DFT results

We ran mBEEF on As₂CuO₄ in P4/ncc, #130 (remark: not the ground state) and found that its largest on-site spin moment is 0.626 μ_B.
When Sr2Mn2OSe2F2 in I4/mmm (at 12 GPa) is calculated with PBEsol+SOC, the largest on-site spin moment is 3.832 μ_B and the largest single-atom μ_orb (magnitude) is 0.011 μ_B.
We ran hybrid DFT (HSE06) on Pt₇Co in Fm-3m, #225 and found that its largest on-site spin moment is 2.518 μ_B.
When Mn₆CoMg₃O₁₆ in P3m1, #156 is calculated with BEEF-vdW (remark: not the ground state), the largest on-site spin moment is 2.808 μ_B and the mixing energy relative to Mg₂Mn₃O₈ and Co₂Mn₃O₈ in the P63mc structure is -3.520 meV per atom.